Simulation summary

crystal & space group & functional & maximum local magnetic moment [Bohr magnetons] & μ_0M_s [T] & magnitude of the spin polarization at the Fermi level [%] \\
\hline
ScZr4Ti3Fe16 & P3m1, No. 156 & r2SCAN meta-GGA & 2.60 & 0.96 & 8 \\